* MnPtS4, 2D sheet: WC conduction band minimum below the vacuum level 5.57 eV
* Sc2O3 (0001) (P-3m1), 16.7 Å film: PBE IP 6.86 eV
* RuBr3 (P63/mcm), sulfur on the bromine site, 1 in 18: rev-vdW-DF2 (remark: doubtful: the average over energy may be far from the value at the Fermi level itself, and can even change the other way) density of electronic states g(E) within roughly 0.4 eV on either side of the Fermi level 0.681 states/eV per atom
* In2GaB3N3P3 (P31m), neutral phosphorus interstitial, 36-atom cell, from the pure elements: PBE ΔE_f 4.11 eV